Simulation summary

[CHGNet 0.3.0 (machine-learned potential)] ordered Mg₀.₅Zn₀.₅S₀.₅Se₀.₅ (Pmm2), -1% biaxial strain in the (001) plane: V/N = 23.3 A^3/atom